Simulation summary

clean ruthenium (0001) versus OH-terminated amorphous SiO2 (4.1 OH/nm²), initial uptake of (1-ethyl-1,4-cyclohexadiene)(ethylbenzene)ruthenium after the inhibitor butanal (100 Pa; a layer with a one-molecule gap in each cell wherever it stays), precursor at 10 Pa
functional: transition-state theory on optB88-vdW//r2SCAN+rVV10 (no better than guessing on published processes)
remark: r2SCAN+rVV10 missed its lab check on sticking probabilities; first steps on ideal surfaces, not a film's selectivity; one patch of a glass that a learned potential made; the limits are for a further step that takes 1 s or no time; the reference surface relaxed to a lower form; the slab has a lower form; this approach missed its lab check on selectivity; uptake on Ru(0001) is rough; uptake on SiO2 is rough
lower bound on log10 of the ratio of uptake rates, Ru(0001) to SiO2, at 250 °C: -9.3
lower bound on log10 of the ratio of uptake rates, Ru(0001) to SiO2, at 350 °C: -8.4
upper limit of the log10 uptake-rate ratio Ru(0001)/SiO2 at 250 °C: -4.7
upper limit of the log10 uptake-rate ratio Ru(0001)/SiO2 at 350 °C: -2.6